Simulation summary

HSE06 on r2SCAN geometries gives an O atom (bonded to 2 In and 1 Zn; 3.41 Å from the defect) at an O vacancy holding one H (charge +1; as H on metal; the missing O was bonded to 4 In; nearest metals In at 1.9 Å, In at 2.2 Å, In at 2.5 Å, Zn at 2.9 Å and In at 2.9 Å) in amorphous In-Zn oxide (In:Zn = 1:2) (remark: such values missed their lab check; a learned potential made the glass) a quadrupole coupling C_Q of ¹⁷O of 4.73 MHz. DFT-r2SCAN predicts that a Ga atom (bonded to 4 O; 3.79 Å from the defect) at an O vacancy (charge +2; the missing O was bonded to 3 Ga; nearest metals Ga at 2.0 Å, Ga at 2.1 Å, Ga at 2.2 Å, Ga at 2.9 Å and Ga at 3.5 Å) in In-Ga-Zn oxide (amorphous, 1:4:1 metal atomic ratio) (remark: not checked against measurements; a learned potential made the glass; includes a lasting rearrangement of the glass; without the cell's charged background, about 0.2 eV higher per unit of positive charge; with the core hole its sign may differ) has an initial-state Ga 1s binding-energy shift (relative to its element's mean in the defect-free film) of 0.17 eV and an initial-state Ga 1s binding-energy shift (relative to the same atom without the defect) of 0.16 eV. PBE0-D3(BJ)//ωB97X-D3(BJ) gives the gas-phase dissociative ionization e⁻ + RhF(CO)3 → Rh(CO)3⁺ + F + 2 e⁻ (remark: not checked against measurements) a thermochemical threshold energy at 0 K of 11.65 eV. transition-state theory on CCSD(T)//PBE0-D3(BJ) predicts that the gas-phase reaction BiH2(NEt2) → BiH + HNEt2 (remark: not checked against measurements; the products need a change of spin) has a log10 of the high-pressure rate constant in s⁻¹ (200 °C) of -0.9, a log10 of the high-pressure rate constant in s⁻¹ (300 °C) of 1.6 and a log10 of the high-pressure rate constant in s⁻¹ (400 °C) of 3.3. r2SCAN+rVV10 predicts that hexafluorobutadiene adsorbed on bare bixbyite In2O3(111) (coverage 0.56 per nm², intact) (remark: electrons probably enter the slab's conduction band, so it's sensitive to the cell and method; a lower structure may have been missed; a bond of the surface opens) has a nonlocal dispersion term of the adsorption energy of -0.52 eV. r2SCAN+rVV10 predicts that polar orthorhombic Hf$_{0.5}$Zr$_{0.5}$O$_2$ (space group 29) with cation-site Al at 6.25% and compensating O vacancies on 1.56% of the O sublattice (film orientation (001), biaxial strain 0%, alloy model: one Hf$_{15}$Zr$_{15}$Al$_2$O$_{63}$ SQS, domain state: single, tensor axes: 1 = long axis, 3 = P direction from the fluorite reference) (remark: not checked against measurements) has an elastic constant C44 of 71 GPa, an elastic constant C55 of 59 GPa and an elastic constant C66 of 102 GPa. DFT-PBEsol gives the Σ5 (210)[001] symmetric tilt grain boundary in θ-CuAl2 (remark: not checked against measurements) a work of separation of 2.35 J/m². ωB97M-V/SMD//B3LYP-D4 predicts that OH⁻-induced splitting of SiH(OH)$_2$-GeH$_3$ (SiGe model cluster) at its Si–Ge bond under aqueous conditions (with 3 extra explicit water molecules and 1 M etchant, via an associative route) (remark: this method missed its lab check) has an electronic energy of the reactant complex relative to the separated reactants of -85.8 kJ/mol, an electronic energy of the first transition state relative to the separated reactants (Si-O forms) of -36.9 kJ/mol, an electronic energy of the first intermediate relative to the separated reactants (adduct) of -72.3 kJ/mol, an electronic energy of the second transition state relative to the separated reactants (Si-Ge breaks) of -70.9 kJ/mol, an electronic energy of the second intermediate relative to the separated reactants (with the bond broken and a new group on the center) of -123.8 kJ/mol and an electronic energy of the third transition state relative to the separated reactants (H transfer) of -82.2 kJ/mol.